First-principles data

| crystal | method | remark | thermochemical threshold at 0 K [eV] |
|---|---|---|---|
| gas-phase dissociative ionization e⁻ + Mo(allyl)(CO) → Mo(CO) + allyl⁺ + 2 e⁻ | B2GP-PLYP-D3(BJ)//ωB97X-D3(BJ) | not checked against measurements; a ground state's spin is unsure; spin-contaminated | 11.33 |
| gas-phase ion-pair formation e⁻ + BH2Et → BH2⁻ + C2H5⁺ + e⁻ | B2GP-PLYP-D3(BJ)//ωB97X-D3(BJ) | not checked against measurements; a ground state's spin is unsure | 12.19 |